DFT results

orthorhombic ScSe3 (Cmcm, No. 63), under uniaxial strain of +2.4% in the [010] direction
functional: r²SCAN+D3(BJ)
longest distance from Sc to its first shell of neighbours: 2.964 Å
mean transverse strain: -0.102 %

YScAu2Pb2 (P3m1)
functional: DFT (r2SCAN)
volume: 23.9 Å³ per atom

tetragonal In5FeYb (P4/mmm, No. 123)
functional: DFT-PBEsol
remark: not the ground state
volume: 21.8 Å³ per atom

Cs2K2Zn4Sb3P (Cm)
functional: hybrid DFT (HSE06)
shortest distance from Cs to its first shell of neighbours: 3.827 Å
longest distance from Cs to its first shell of neighbours: 4.533 Å